Calculated properties

When tetragonal RuCuAl2 (space group P4/mmm) is calculated with RPA@PBEsol (remark: doubtful: it includes the strain energy of another functional's geometry), the heat of formation is -0.5 eV per atom. We ran PBEsol on monoclinic MgCu2SiSSe3 (space group Cm) (ordered Cm structure with 50% unlike-atom pairs) and found that its heat of formation is -0.6 eV per atom. When Ba3HfZr2As6 (space group C2/m) is calculated with HSE06, the heat of formation is -1.3 eV per atom. We ran r2SCAN+rVV10 on orthorhombic SnGe2Si5 (space group Pmm2) and found that its heat of formation is 0.1 eV per atom. When rhombohedral Ag6BiSbO8 (space group R3) is calculated with LDA (remark: doubtful: it includes the strain energy of another functional's geometry), the heat of formation is -0.6 eV per atom. We ran HSE06 on rhombohedral VW (space group R-3m) and found that its heat of formation is 0.3 eV per atom. When monoclinic Rh3MnAs4 (space group Pm) is calculated with MACE-MPA-0 (machine-learned potential), the heat of formation is -0.4 eV per atom. We ran MACE-MPA-0 (machine-learned potential) on Cr2Ir (space group Cmcm) and found that its heat of formation is 0.0 eV per atom. When KRuF6 (space group R-3) is calculated with PBEsol (remark: doubtful), the heat of formation is -2.1 eV per atom. When tetragonal Sr2Pd3ZnGe4 (space group P-4m2) is calculated with MS1, the heat of formation is -0.7 eV per atom. We ran PBEsol on rhombohedral Hf3Co8Au (space group R3m) and found that its heat of formation is -0.4 eV per atom. We ran HSE06 on orthorhombic BaCu2GeS4 (space group I222) and found that its heat of formation is -0.9 eV per atom. When hexagonal YPdSi (space group P6_3/mmc) is calculated with r2SCAN (remark: doubtful: it relaxed to a cell whose proportions differ from the given one's by over 8%), the heat of formation is -1.0 eV per atom. We ran BEEF-vdW on rhombohedral Sr3Bi2Se6 (space group R-3m) (remark: doubtful: it includes the strain energy of another functional's geometry) and found that its heat of formation is -1.3 eV per atom. We ran PET-OMAD-S (machine-learned potential) on rhombohedral ZrHgS2 (space group R-3m) and found that its heat of formation is -1.2 eV per atom. We ran MACE-MPA-0 (machine-learned potential) on monoclinic Ir3NiGe4 (space group Pm) and found that its heat of formation is -0.3 eV per atom. When monoclinic LiBiO2 (space group P2_1/m) is calculated with r2SCAN+D3(BJ), the heat of formation is -1.7 eV per atom. When rhombohedral BiScTe3 (space group R3m) is calculated with PBEsol, the heat of formation is -0.3 eV per atom. When tetragonal SrMg2Zn2 (space group I4/mmm) is calculated with PBEsol, the heat of formation is -0.2 eV per atom. In experiments on U3O8 (orthorhombic, Amm2), the formation enthalpy is -3574.8 kJ/mol (298 K). When hexagonal triuranium octaoxide (Amm2 symmetry before relaxation) is calculated with MACE-MPA-0 (machine-learned potential), the heat of formation is -3.4 eV per atom. When tetragonal Mg2Sn5ZnO8 (space group P4mm) is calculated with LDA (remark: doubtful: it includes the strain energy of another functional's geometry), the heat of formation is -1.8 eV per atom. When tetragonal WNi3AlGa (space group P4mm) is calculated with RPA@r2SCAN (remark: doubtful: it includes the strain energy of another functional's geometry), the heat of formation is -0.3 eV per atom. When TaTi2S4Se2 (space group P3m1) is calculated with SevenNet-l3i5 (machine-learned potential) (remark: doubtful: it includes the strain energy of another functional's geometry), the heat of formation is -1.0 eV per atom. We ran r2SCAN on tetragonal TaIr2Al5 (space group I4/mmm) and found that its heat of formation is -0.7 eV per atom.